Compound, Symmetry, Case, Functional, Remark, Net spin on the atom (in its Voronoi cell) [electrons]
HfO2, Pca21, "La on Hf's site next to Ta on Hf's site, charge -1, spin 1/2, about C1 symmetry, nucleus: Ta with 7 O at 1.94 to 2.26 Å, part of the defect and with the most spin", r²SCAN on HSE06 geometries, the electron may be partly the host's own, 0.637